Relaxed structures from a DFT study of the reaction OH* + HCOOH → O2CH* + H2O (surface group's replacement) on hydroxylated rutile SnO2(110), with 4.7 terminal OH and 4.7 bridging OH per nm²

They can include metastable forms and reference structures, such as a clean host or a free molecule. Learned potentials proposed many of the starting structures, and made any amorphous part.

A slab (CH26O110Sn48), relaxed in r2SCAN+rVV10 with the first 90 atoms held:
185
Lattice="11.7086 0 0 4.0184 10.9974 0 0 0 30" pbc="T T F"
H 0.828 0.143 6.003
H 3.453 1.976 6.006
H 6.062 3.806 6
H 8.692 5.643 6.003
H 11.317 7.475 6.007
H 13.927 9.304 6.001
O 2.922 1.295 6.444
O 5.537 3.125 6.444
O 8.164 4.962 6.444
O 10.786 6.794 6.445
O 13.402 8.622 6.445
O 4.319 10.459 6.444
H 6.565 1.755 6.693
H 9.187 3.588 6.692
H 11.807 5.422 6.694
H 2.718 7.256 6.695
H 5.341 9.089 6.694
H 7.963 10.921 6.693
O 7.095 1.01 7.107
O 9.716 2.843 7.107
O 12.337 4.676 7.109
O 3.249 6.51 7.108
O 5.871 8.343 7.108
O 8.492 10.176 7.108
O 9.669 0.12 8.24
O 12.29 1.953 8.241
O 3.202 3.786 8.242
O 5.824 5.619 8.24
O 8.445 7.452 8.241
O 11.066 9.284 8.242
Sn 2.659 1.777 8.392
Sn 5.279 3.61 8.392
Sn 7.901 5.443 8.391
Sn 10.522 7.275 8.392
Sn 13.143 9.109 8.392
Sn 4.056 10.942 8.392
Sn 8.5 1.793 8.464
Sn 11.122 3.626 8.466
Sn 2.034 5.459 8.466
Sn 4.655 7.292 8.465
Sn 7.277 9.125 8.466
Sn 9.898 10.958 8.466
O 4.719 1.633 8.638
O 7.339 3.466 8.635
O 9.961 5.299 8.638
O 12.582 7.132 8.639
O 3.494 8.965 8.635
O 6.116 10.798 8.637
O 7.262 0.776 9.745
O 9.883 2.609 9.745
O 12.504 4.442 9.746
O 3.417 6.274 9.745
O 6.038 8.107 9.745
O 8.659 9.94 9.746
O 11.658 0.071 10.449
O 2.571 1.904 10.45
O 5.192 3.738 10.449
O 7.813 5.571 10.449
O 10.434 7.403 10.45
O 13.055 9.236 10.45
Sn 1.314 0.911 11.747
O 5.114 1.058 11.712
Sn 3.936 2.744 11.747
O 7.735 2.891 11.712
Sn 6.556 4.577 11.747
O 10.356 4.724 11.713
Sn 9.178 6.41 11.747
O 12.977 6.557 11.713
Sn 11.799 8.243 11.747
O 3.89 8.39 11.713
Sn 14.42 10.076 11.748
O 6.511 10.223 11.714
Sn 7.173 0.905 11.802
Sn 9.794 2.737 11.802
Sn 12.415 4.57 11.802
Sn 3.328 6.403 11.802
Sn 5.949 8.236 11.802
Sn 8.57 10.069 11.803
O 9.226 0.759 11.857
O 11.847 2.592 11.857
O 2.76 4.425 11.857
O 5.381 6.258 11.858
O 8.002 8.091 11.858
O 10.623 9.924 11.857
O 2.657 1.782 13.054
O 5.278 3.615 13.054
O 7.899 5.448 13.054
O 10.52 7.281 13.055
O 13.141 9.114 13.055
O 4.054 10.947 13.054
O 7.121 0.973 13.848
O 9.745 2.809 13.847
O 12.363 4.641 13.848
O 3.277 6.476 13.846
O 5.899 8.31 13.848
O 8.521 10.141 13.85
O 9.645 0.164 15.047
O 12.263 1.998 15.045
O 3.174 3.83 15.044
O 5.797 5.665 15.043
O 8.418 7.496 15.042
O 11.037 9.329 15.048
Sn 11.696 0.02 15.102
Sn 2.607 1.852 15.101
Sn 5.228 3.686 15.099
Sn 7.85 5.519 15.1
Sn 13.706 5.511 15.15
Sn 10.47 7.351 15.101
Sn 13.091 9.184 15.099
Sn 5.842 0.013 15.164
O 4.665 1.699 15.184
Sn 8.466 1.846 15.151
O 7.288 3.533 15.19
Sn 11.087 3.679 15.157
O 9.909 5.364 15.189
O 12.529 7.197 15.19
Sn 4.622 7.346 15.152
O 3.443 9.031 15.191
Sn 7.244 9.178 15.154
O 6.064 10.863 15.195
O 7.219 0.847 16.448
O 3.36 6.354 16.444
O 9.834 2.68 16.45
O 12.453 4.52 16.455
O 5.987 8.188 16.453
O 8.598 10.011 16.463
O 5.137 3.816 17.15
O 11.616 0.144 17.163
O 2.516 1.975 17.159
O 7.762 5.653 17.156
O 10.38 7.475 17.158
O 13.007 9.302 17.154
O 5.064 1.127 18.207
O 7.688 2.955 18.253
O 10.305 4.785 18.262
O 12.932 6.62 18.281
O 3.84 8.456 18.265
O 6.454 10.274 18.324
Sn 1.285 0.963 18.447
Sn 3.907 2.79 18.434
Sn 6.525 4.622 18.429
Sn 9.144 6.459 18.441
Sn 11.763 8.292 18.437
Sn 14.383 10.127 18.428
Sn 7.118 0.979 18.503
Sn 9.744 2.809 18.507
Sn 12.365 4.641 18.514
Sn 3.28 6.471 18.494
Sn 5.901 8.298 18.508
Sn 8.524 10.149 18.528
O 5.352 6.291 18.628
O 10.604 9.964 18.643
O 9.198 0.802 18.659
O 11.821 2.632 18.663
O 2.735 4.468 18.664
O 7.971 8.136 18.7
O 2.693 1.743 19.796
O 5.312 3.573 19.787
O 7.928 5.406 19.79
O 10.553 7.236 19.794
O 13.169 9.083 19.793
O 4.069 10.919 19.804
H 3.228 1.005 20.227
H 5.849 2.822 20.194
H 8.454 4.66 20.208
H 11.084 6.49 20.207
H 13.695 8.345 20.213
H 4.577 10.197 20.25
O 6.83 1.461 20.443
O 3.079 6.99 20.448
O 8.349 10.749 20.434
O 9.483 3.292 20.457
O 12.093 5.114 20.461
O 5.527 8.594 20.497
H 4.762 8.021 20.708
H 6.218 0.81 20.826
H 8.963 2.61 20.904
H 11.55 4.434 20.887
H 2.645 6.295 20.961
H 8.312 10.026 21.097
H 6.525 7.923 21.6
O 6.952 7.335 22.301
O 8.663 8.804 22.274
C 8.122 7.792 22.669
H 8.589 7.134 23.415

A slab (CH26O110Sn48), relaxed in r2SCAN+rVV10 with the first 90 atoms held:
185
Lattice="11.7086 0 0 4.0184 10.9974 0 0 0 30" pbc="T T F"
H 0.828 0.143 6.003
H 3.453 1.976 6.006
H 6.062 3.806 6
H 8.692 5.643 6.003
H 11.317 7.475 6.007
H 13.927 9.304 6.001
O 2.922 1.295 6.444
O 5.537 3.125 6.444
O 8.164 4.962 6.444
O 10.786 6.794 6.445
O 13.402 8.622 6.445
O 4.319 10.459 6.444
H 6.565 1.755 6.693
H 9.187 3.588 6.692
H 11.807 5.422 6.694
H 2.718 7.256 6.695
H 5.341 9.089 6.694
H 7.963 10.921 6.693
O 7.095 1.01 7.107
O 9.716 2.843 7.107
O 12.337 4.676 7.109
O 3.249 6.51 7.108
O 5.871 8.343 7.108
O 8.492 10.176 7.108
O 9.669 0.12 8.24
O 12.29 1.953 8.241
O 3.202 3.786 8.242
O 5.824 5.619 8.24
O 8.445 7.452 8.241
O 11.066 9.284 8.242
Sn 2.659 1.777 8.392
Sn 5.279 3.61 8.392
Sn 7.901 5.443 8.391
Sn 10.522 7.275 8.392
Sn 13.143 9.109 8.392
Sn 4.056 10.942 8.392
Sn 8.5 1.793 8.464
Sn 11.122 3.626 8.466
Sn 2.034 5.459 8.466
Sn 4.655 7.292 8.465
Sn 7.277 9.125 8.466
Sn 9.898 10.958 8.466
O 4.719 1.633 8.638
O 7.339 3.466 8.635
O 9.961 5.299 8.638
O 12.582 7.132 8.639
O 3.494 8.965 8.635
O 6.116 10.798 8.637
O 7.262 0.776 9.745
O 9.883 2.609 9.745
O 12.504 4.442 9.746
O 3.417 6.274 9.745
O 6.038 8.107 9.745
O 8.659 9.94 9.746
O 11.658 0.071 10.449
O 2.571 1.904 10.45
O 5.192 3.738 10.449
O 7.813 5.571 10.449
O 10.434 7.403 10.45
O 13.055 9.236 10.45
Sn 1.314 0.911 11.747
O 5.114 1.058 11.712
Sn 3.936 2.744 11.747
O 7.735 2.891 11.712
Sn 6.556 4.577 11.747
O 10.356 4.724 11.713
Sn 9.178 6.41 11.747
O 12.977 6.557 11.713
Sn 11.799 8.243 11.747
O 3.89 8.39 11.713
Sn 14.42 10.076 11.748
O 6.511 10.223 11.714
Sn 7.173 0.905 11.802
Sn 9.794 2.737 11.802
Sn 12.415 4.57 11.802
Sn 3.328 6.403 11.802
Sn 5.949 8.236 11.802
Sn 8.57 10.069 11.803
O 9.226 0.759 11.857
O 11.847 2.592 11.857
O 2.76 4.425 11.857
O 5.381 6.258 11.858
O 8.002 8.091 11.858
O 10.623 9.924 11.857
O 2.657 1.782 13.054
O 5.278 3.615 13.054
O 7.899 5.448 13.054
O 10.52 7.281 13.055
O 13.141 9.114 13.055
O 4.054 10.947 13.054
O 7.122 0.973 13.849
O 9.745 2.808 13.848
O 12.364 4.64 13.848
O 3.277 6.475 13.846
O 5.899 8.309 13.847
O 8.522 10.142 13.849
O 9.644 0.164 15.049
O 12.264 1.997 15.046
O 3.174 3.83 15.046
O 5.796 5.666 15.043
O 8.418 7.497 15.042
O 11.037 9.329 15.048
Sn 11.696 0.02 15.101
Sn 2.607 1.852 15.102
Sn 5.229 3.686 15.1
Sn 7.85 5.518 15.1
Sn 10.47 7.351 15.1
Sn 13.091 9.184 15.099
Sn 5.843 0.013 15.163
O 4.665 1.699 15.187
Sn 8.466 1.846 15.153
O 7.288 3.532 15.188
Sn 11.087 3.678 15.158
O 9.909 5.364 15.189
Sn 13.707 5.51 15.151
O 12.529 7.197 15.19
Sn 4.621 7.346 15.152
O 3.443 9.031 15.188
Sn 7.245 9.178 15.15
O 6.064 10.863 15.195
O 7.215 0.851 16.45
O 3.361 6.351 16.446
O 9.833 2.68 16.452
O 12.455 4.517 16.454
O 5.986 8.193 16.451
O 8.597 10.014 16.46
O 11.62 0.14 17.162
O 2.519 1.97 17.162
O 5.142 3.813 17.152
O 7.761 5.651 17.154
O 10.381 7.475 17.157
O 13.007 9.303 17.153
O 5.061 1.121 18.227
O 7.689 2.956 18.259
O 10.307 4.785 18.256
O 12.931 6.618 18.277
O 3.838 8.454 18.256
O 6.461 10.275 18.343
Sn 1.283 0.961 18.448
Sn 3.909 2.791 18.434
Sn 6.526 4.624 18.437
Sn 9.146 6.457 18.437
Sn 11.767 8.289 18.435
Sn 14.382 10.126 18.429
Sn 7.12 0.98 18.507
Sn 9.743 2.811 18.511
Sn 12.366 4.639 18.513
Sn 3.279 6.47 18.498
Sn 5.896 8.297 18.502
Sn 8.53 10.142 18.524
O 5.353 6.294 18.628
O 10.608 9.962 18.638
O 9.199 0.802 18.657
O 11.822 2.63 18.662
O 2.735 4.465 18.663
O 7.97 8.135 18.687
O 2.691 1.747 19.801
O 5.31 3.574 19.787
O 7.93 5.416 19.784
O 10.552 7.239 19.796
O 13.171 9.078 19.792
O 4.065 10.918 19.803
H 3.22 1.023 20.241
H 5.846 2.83 20.204
H 8.448 4.68 20.226
H 11.084 6.487 20.204
H 13.7 8.339 20.212
H 4.566 10.182 20.242
O 6.834 1.453 20.446
O 3.074 6.987 20.448
O 9.497 3.301 20.457
O 12.086 5.116 20.457
O 5.517 8.631 20.484
O 8.398 10.707 20.456
H 6.221 0.802 20.826
H 4.85 7.979 20.77
H 8.99 2.62 20.922
H 11.543 4.436 20.882
H 2.65 6.287 20.962
H 8.258 9.977 21.08
H 6.735 8.461 21.474
O 7.6 8.462 22.004
O 6.947 6.392 22.599
C 7.749 7.286 22.614
H 8.712 7.247 23.147

A slab (CH26O110Sn48), relaxed in r2SCAN+rVV10 with the first 90 atoms held:
185
Lattice="11.7086 0 0 4.0184 10.9974 0 0 0 30" pbc="T T F"
H 0.828 0.143 6.003
H 3.453 1.976 6.006
H 6.062 3.806 6
H 8.692 5.643 6.003
H 11.317 7.475 6.007
H 13.927 9.304 6.001
O 2.922 1.295 6.444
O 5.537 3.125 6.444
O 8.164 4.962 6.444
O 10.786 6.794 6.445
O 13.402 8.622 6.445
O 4.319 10.459 6.444
H 6.565 1.755 6.693
H 9.187 3.588 6.692
H 11.807 5.422 6.694
H 2.718 7.256 6.695
H 5.341 9.089 6.694
H 7.963 10.921 6.693
O 7.095 1.01 7.107
O 9.716 2.843 7.107
O 12.337 4.676 7.109
O 3.249 6.51 7.108
O 5.871 8.343 7.108
O 8.492 10.176 7.108
O 9.669 0.12 8.24
O 12.29 1.953 8.241
O 3.202 3.786 8.242
O 5.824 5.619 8.24
O 8.445 7.452 8.241
O 11.066 9.284 8.242
Sn 2.659 1.777 8.392
Sn 5.279 3.61 8.392
Sn 7.901 5.443 8.391
Sn 10.522 7.275 8.392
Sn 13.143 9.109 8.392
Sn 4.056 10.942 8.392
Sn 8.5 1.793 8.464
Sn 11.122 3.626 8.466
Sn 2.034 5.459 8.466
Sn 4.655 7.292 8.465
Sn 7.277 9.125 8.466
Sn 9.898 10.958 8.466
O 4.719 1.633 8.638
O 7.339 3.466 8.635
O 9.961 5.299 8.638
O 12.582 7.132 8.639
O 3.494 8.965 8.635
O 6.116 10.798 8.637
O 7.262 0.776 9.745
O 9.883 2.609 9.745
O 12.504 4.442 9.746
O 3.417 6.274 9.745
O 6.038 8.107 9.745
O 8.659 9.94 9.746
O 11.658 0.071 10.449
O 2.571 1.904 10.45
O 5.192 3.738 10.449
O 7.813 5.571 10.449
O 10.434 7.403 10.45
O 13.055 9.236 10.45
Sn 1.314 0.911 11.747
O 5.114 1.058 11.712
Sn 3.936 2.744 11.747
O 7.735 2.891 11.712
Sn 6.556 4.577 11.747
O 10.356 4.724 11.713
Sn 9.178 6.41 11.747
O 12.977 6.557 11.713
Sn 11.799 8.243 11.747
O 3.89 8.39 11.713
Sn 14.42 10.076 11.748
O 6.511 10.223 11.714
Sn 7.173 0.905 11.802
Sn 9.794 2.737 11.802
Sn 12.415 4.57 11.802
Sn 3.328 6.403 11.802
Sn 5.949 8.236 11.802
Sn 8.57 10.069 11.803
O 9.226 0.759 11.857
O 11.847 2.592 11.857
O 2.76 4.425 11.857
O 5.381 6.258 11.858
O 8.002 8.091 11.858
O 10.623 9.924 11.857
O 2.657 1.782 13.054
O 5.278 3.615 13.054
O 7.899 5.448 13.054
O 10.52 7.281 13.055
O 13.141 9.114 13.055
O 4.054 10.947 13.054
O 7.124 0.977 13.847
O 9.743 2.809 13.848
O 12.365 4.642 13.847
O 3.279 6.475 13.848
O 5.898 8.306 13.849
O 8.519 10.141 13.848
O 9.642 0.165 15.046
O 12.264 1.998 15.044
O 3.175 3.829 15.045
O 5.797 5.664 15.047
O 8.418 7.498 15.045
O 11.037 9.329 15.043
Sn 11.696 0.02 15.099
Sn 2.607 1.852 15.101
Sn 5.228 3.687 15.101
Sn 7.85 5.519 15.1
Sn 10.471 7.351 15.101
Sn 13.091 9.185 15.1
Sn 5.846 0.014 15.15
O 4.667 1.699 15.192
Sn 8.466 1.846 15.157
O 7.286 3.532 15.191
Sn 11.087 3.679 15.153
O 9.909 5.365 15.189
Sn 13.708 5.511 15.151
O 12.529 7.197 15.191
Sn 4.621 7.346 15.16
O 3.441 9.03 15.189
Sn 7.24 9.176 15.153
O 6.065 10.863 15.188
O 3.364 6.343 16.449
O 8.605 10.021 16.449
O 7.211 0.844 16.452
O 9.832 2.687 16.45
O 12.454 4.516 16.451
O 5.987 8.187 16.458
O 11.616 0.142 17.153
O 2.523 1.97 17.159
O 5.137 3.812 17.16
O 7.764 5.647 17.155
O 10.381 7.482 17.16
O 12.997 9.312 17.156
O 7.679 2.952 18.249
O 3.833 8.445 18.242
O 5.079 1.13 18.277
O 10.306 4.791 18.264
O 12.926 6.618 18.267
O 6.464 10.287 18.285
Sn 1.276 0.96 18.442
Sn 3.901 2.791 18.437
Sn 6.526 4.625 18.433
Sn 9.142 6.463 18.441
Sn 11.766 8.293 18.439
Sn 14.392 10.12 18.43
Sn 7.135 0.973 18.512
Sn 9.741 2.813 18.507
Sn 12.364 4.642 18.508
Sn 3.278 6.472 18.504
Sn 5.897 8.306 18.522
Sn 8.513 10.146 18.497
O 9.213 0.799 18.635
O 11.818 2.636 18.661
O 2.732 4.465 18.663
O 5.353 6.293 18.651
O 7.977 8.138 18.661
O 10.589 9.964 18.681
O 2.676 1.753 19.797
O 5.304 3.579 19.801
O 7.928 5.407 19.791
O 10.558 7.238 19.802
O 13.171 9.078 19.792
O 4.086 10.896 19.792
H 3.185 1.002 20.221
H 8.463 4.66 20.202
H 11.089 6.482 20.2
H 13.7 8.335 20.209
H 4.614 10.141 20.204
H 5.814 2.859 20.254
O 6.975 1.465 20.464
O 9.464 3.286 20.452
O 12.098 5.124 20.459
O 3.025 6.96 20.454
O 5.564 8.749 20.458
O 8.154 10.574 20.451
H 8.873 2.623 20.844
H 4.987 8.073 20.844
H 11.57 4.441 20.897
H 2.511 6.274 20.903
H 8.994 10.771 20.908
H 6.916 0.705 21.059
H 8.169 9.175 21.482
O 10.322 10.008 22.014
O 8.626 8.516 22.078
C 9.835 8.944 22.354
H 10.387 8.216 22.962

A slab (CH26O110Sn48), relaxed in r2SCAN+rVV10 with the first 90 atoms held:
185
Lattice="11.7086 0 0 4.0184 10.9974 0 0 0 30" pbc="T T F"
H 0.828 0.143 6.003
H 3.453 1.976 6.006
H 6.062 3.806 6
H 8.692 5.643 6.003
H 11.317 7.475 6.007
H 13.927 9.304 6.001
O 2.922 1.295 6.444
O 5.537 3.125 6.444
O 8.164 4.962 6.444
O 10.786 6.794 6.445
O 13.402 8.622 6.445
O 4.319 10.459 6.444
H 6.565 1.755 6.693
H 9.187 3.588 6.692
H 11.807 5.422 6.694
H 2.718 7.256 6.695
H 5.341 9.089 6.694
H 7.963 10.921 6.693
O 7.095 1.01 7.107
O 9.716 2.843 7.107
O 12.337 4.676 7.109
O 3.249 6.51 7.108
O 5.871 8.343 7.108
O 8.492 10.176 7.108
O 9.669 0.12 8.24
O 12.29 1.953 8.241
O 3.202 3.786 8.242
O 5.824 5.618 8.24
O 8.445 7.452 8.241
O 11.066 9.284 8.242
Sn 2.659 1.777 8.392
Sn 5.279 3.61 8.392
Sn 7.901 5.443 8.391
Sn 10.522 7.275 8.392
Sn 13.143 9.109 8.392
Sn 4.056 10.942 8.392
Sn 8.5 1.793 8.464
Sn 11.122 3.626 8.466
Sn 2.034 5.459 8.466
Sn 4.655 7.292 8.465
Sn 7.277 9.125 8.466
Sn 9.898 10.958 8.466
O 4.719 1.633 8.638
O 7.339 3.466 8.635
O 9.961 5.299 8.638
O 12.582 7.132 8.638
O 3.494 8.965 8.635
O 6.116 10.798 8.637
O 7.262 0.776 9.745
O 9.883 2.609 9.745
O 12.504 4.442 9.746
O 3.417 6.274 9.746
O 6.038 8.107 9.745
O 8.659 9.94 9.746
O 11.658 0.071 10.449
O 2.571 1.904 10.45
O 5.192 3.738 10.449
O 7.813 5.57 10.449
O 10.434 7.403 10.45
O 13.056 9.236 10.45
Sn 1.314 0.911 11.747
O 5.114 1.058 11.712
Sn 3.936 2.744 11.747
O 7.735 2.891 11.712
Sn 6.556 4.577 11.747
O 10.356 4.724 11.713
Sn 9.178 6.41 11.747
O 12.977 6.557 11.713
Sn 11.799 8.243 11.747
O 3.89 8.39 11.713
Sn 14.42 10.076 11.748
O 6.511 10.223 11.714
Sn 7.173 0.904 11.802
Sn 9.794 2.737 11.802
Sn 12.415 4.57 11.802
Sn 3.328 6.403 11.802
Sn 5.949 8.236 11.802
Sn 8.57 10.069 11.802
O 9.226 0.759 11.857
O 11.847 2.592 11.857
O 2.76 4.425 11.858
O 5.381 6.258 11.858
O 8.002 8.091 11.858
O 10.623 9.924 11.857
O 2.657 1.782 13.054
O 5.278 3.615 13.054
O 7.899 5.448 13.054
O 10.52 7.28 13.054
O 13.141 9.114 13.054
O 4.054 10.947 13.054
O 7.124 0.971 13.847
O 9.747 2.806 13.847
O 12.366 4.638 13.845
O 3.282 6.473 13.846
O 5.901 8.305 13.849
O 8.522 10.137 13.85
O 5.798 5.664 15.05
O 8.419 7.496 15.046
Sn 11.698 0.016 15.105
O 9.645 0.163 15.053
Sn 2.608 1.85 15.1
O 12.264 1.995 15.052
Sn 5.23 3.683 15.096
O 3.175 3.829 15.05
Sn 7.852 5.517 15.099
Sn 13.708 5.512 15.146
Sn 10.472 7.349 15.1
Sn 13.093 9.183 15.101
O 11.038 9.329 15.054
Sn 5.842 0.012 15.159
O 4.665 1.696 15.18
Sn 8.467 1.844 15.152
O 7.289 3.531 15.186
Sn 11.089 3.678 15.156
O 9.91 5.363 15.185
O 12.53 7.198 15.184
Sn 4.625 7.345 15.157
O 3.444 9.028 15.188
Sn 7.243 9.175 15.154
O 6.065 10.861 15.193
O 7.208 0.853 16.446
O 9.834 2.68 16.448
O 12.452 4.527 16.448
O 3.355 6.362 16.444
O 5.983 8.2 16.461
O 8.592 10.019 16.461
O 5.147 3.794 17.146
O 11.63 0.119 17.167
O 2.528 1.954 17.16
O 7.769 5.648 17.153
O 10.387 7.469 17.157
O 13.019 9.294 17.159
O 5.059 1.115 18.241
O 7.693 2.954 18.258
O 10.304 4.783 18.264
O 12.936 6.621 18.28
O 3.852 8.454 18.307
Sn 1.284 0.962 18.45
Sn 3.907 2.791 18.43
Sn 6.529 4.617 18.423
Sn 9.149 6.454 18.44
Sn 11.768 8.289 18.434
Sn 14.387 10.123 18.445
O 6.459 10.265 18.391
Sn 7.119 0.98 18.503
Sn 9.754 2.799 18.506
Sn 12.365 4.646 18.507
Sn 3.283 6.466 18.495
Sn 5.905 8.286 18.525
Sn 8.532 10.137 18.523
O 9.185 0.795 18.636
O 11.833 2.648 18.633
O 5.349 6.274 18.586
O 10.607 9.961 18.642
O 2.735 4.463 18.651
O 7.986 8.135 18.678
O 11.701 0.016 19.747
O 2.695 1.754 19.804
O 5.314 3.571 19.785
O 7.927 5.404 19.79
O 10.556 7.239 19.796
O 13.17 9.073 19.803
H 3.239 1.024 20.218
H 5.849 2.821 20.193
H 8.454 4.661 20.206
H 11.088 6.492 20.208
H 13.699 8.336 20.219
O 6.835 1.453 20.447
O 9.505 3.283 20.454
O 12.101 5.117 20.458
O 3.078 6.94 20.458
O 5.667 8.329 20.534
O 8.402 10.715 20.463
H 4.236 10.863 20.715
H 6.232 0.796 20.832
H 4.886 7.796 20.768
H 9.006 2.594 20.914
H 11.559 4.438 20.885
H 2.596 6.246 20.929
H 8.08 10.052 21.088
H 6.087 9.1 21.593
O 0.694 0.025 22.211
O 6.481 9.641 22.433
C 5.73 10.642 22.774
H 2.078 0.162 23.672

A slab (CH24O109Sn48), relaxed in r2SCAN+rVV10 with the first 90 atoms held:
182
Lattice="11.7086 0 0 4.0184 10.9974 0 0 0 30" pbc="T T F"
H 0.828 0.143 6.003
H 3.453 1.976 6.006
H 6.062 3.806 6
H 8.692 5.643 6.003
H 11.317 7.475 6.007
H 13.927 9.304 6.001
O 2.922 1.295 6.444
O 5.537 3.125 6.444
O 8.164 4.962 6.444
O 10.786 6.794 6.445
O 13.402 8.622 6.445
O 4.319 10.459 6.444
H 6.565 1.755 6.693
H 9.187 3.588 6.692
H 11.807 5.422 6.694
H 2.718 7.256 6.695
H 5.341 9.089 6.694
H 7.963 10.921 6.693
O 7.095 1.01 7.107
O 9.716 2.843 7.107
O 12.337 4.676 7.109
O 3.249 6.51 7.108
O 5.871 8.343 7.108
O 8.492 10.176 7.108
O 9.669 0.12 8.24
O 12.29 1.953 8.241
O 3.202 3.786 8.242
O 5.824 5.619 8.24
O 8.445 7.452 8.241
O 11.066 9.284 8.242
Sn 2.659 1.777 8.392
Sn 5.279 3.61 8.392
Sn 7.901 5.443 8.391
Sn 10.522 7.275 8.392
Sn 13.143 9.109 8.392
Sn 4.056 10.942 8.392
Sn 8.5 1.793 8.464
Sn 11.122 3.626 8.466
Sn 2.034 5.459 8.466
Sn 4.655 7.292 8.465
Sn 7.277 9.125 8.466
Sn 9.898 10.958 8.466
O 4.719 1.633 8.638
O 7.339 3.466 8.635
O 9.961 5.299 8.638
O 12.582 7.132 8.639
O 3.494 8.965 8.635
O 6.116 10.798 8.637
O 7.262 0.776 9.745
O 9.883 2.609 9.745
O 12.504 4.442 9.746
O 3.417 6.274 9.745
O 6.038 8.107 9.745
O 8.659 9.94 9.746
O 11.658 0.071 10.449
O 2.571 1.904 10.45
O 5.192 3.738 10.449
O 7.813 5.571 10.449
O 10.434 7.403 10.45
O 13.055 9.236 10.45
Sn 1.314 0.911 11.747
O 5.114 1.058 11.712
Sn 3.936 2.744 11.747
O 7.735 2.891 11.712
Sn 6.556 4.577 11.747
O 10.356 4.724 11.713
Sn 9.178 6.41 11.747
O 12.977 6.557 11.713
Sn 11.799 8.243 11.747
O 3.89 8.39 11.713
Sn 14.42 10.076 11.748
O 6.511 10.223 11.714
Sn 7.173 0.905 11.802
Sn 9.794 2.737 11.802
Sn 12.415 4.57 11.802
Sn 3.328 6.403 11.802
Sn 5.949 8.236 11.802
Sn 8.57 10.069 11.803
O 9.226 0.759 11.857
O 11.847 2.592 11.857
O 2.76 4.425 11.857
O 5.381 6.258 11.858
O 8.002 8.091 11.858
O 10.623 9.924 11.857
O 2.657 1.782 13.054
O 5.278 3.615 13.054
O 7.899 5.448 13.054
O 10.52 7.281 13.055
O 13.141 9.114 13.055
O 4.054 10.947 13.054
O 7.122 0.974 13.849
O 9.743 2.809 13.847
O 12.367 4.642 13.849
O 3.274 6.472 13.848
O 5.898 8.309 13.845
O 8.524 10.143 13.849
O 9.644 0.164 15.046
O 12.262 1.995 15.046
O 3.176 3.833 15.047
O 5.796 5.663 15.041
O 8.417 7.496 15.041
O 11.039 9.329 15.05
Sn 11.695 0.018 15.104
Sn 2.607 1.854 15.099
Sn 5.229 3.684 15.099
Sn 7.849 5.518 15.1
Sn 4.618 7.341 15.144
Sn 10.47 7.351 15.1
Sn 7.245 9.18 15.147
Sn 13.092 9.184 15.1
Sn 5.844 0.013 15.165
O 4.666 1.699 15.185
Sn 8.466 1.845 15.153
O 7.288 3.532 15.19
Sn 11.087 3.678 15.152
O 9.908 5.364 15.19
Sn 13.708 5.514 15.164
O 12.529 7.198 15.188
O 3.444 9.03 15.193
O 6.063 10.862 15.192
O 12.451 4.511 16.45
O 5.985 8.18 16.437
O 7.217 0.848 16.451
O 9.834 2.681 16.451
O 3.365 6.367 16.462
O 8.599 10.012 16.46
O 11.61 0.136 17.169
O 2.52 1.975 17.153
O 5.14 3.817 17.153
O 7.758 5.652 17.157
O 10.377 7.478 17.155
O 13.018 9.302 17.157
O 5.063 1.124 18.225
O 12.92 6.616 18.239
O 7.687 2.954 18.258
O 10.305 4.785 18.265
O 3.863 8.464 18.329
O 6.449 10.272 18.28
Sn 1.288 0.965 18.437
Sn 3.905 2.792 18.434
Sn 6.524 4.622 18.433
Sn 9.147 6.457 18.437
Sn 11.767 8.29 18.434
Sn 14.38 10.125 18.446
Sn 7.117 0.977 18.508
Sn 9.744 2.808 18.51
Sn 12.365 4.642 18.505
Sn 3.274 6.475 18.529
Sn 5.905 8.294 18.473
Sn 8.519 10.147 18.528
O 2.733 4.462 18.647
O 10.6 9.963 18.644
O 9.196 0.8 18.664
O 11.822 2.634 18.658
O 5.356 6.3 18.662
O 7.971 8.131 18.674
O 2.695 1.733 19.789
O 5.312 3.575 19.789
O 7.925 5.412 19.796
O 10.547 7.245 19.792
O 13.176 9.063 19.793
O 4.058 10.954 19.81
H 3.242 0.989 20.205
H 5.845 2.823 20.199
H 8.455 4.667 20.212
H 11.075 6.505 20.215
H 13.7 8.303 20.206
H 4.549 10.278 20.321
O 6.832 1.459 20.448
O 8.325 10.721 20.446
O 9.482 3.297 20.455
O 12.119 5.134 20.452
O 2.923 6.914 20.461
O 5.715 8.702 20.481
H 2.329 6.245 20.834
H 6.243 0.8 20.851
H 8.968 2.614 20.909
H 11.614 4.45 20.914
H 7.97 10.035 21.054
C 6.417 8.125 21.441
H 6.134 7.082 21.652
O 7.29 8.69 22.063
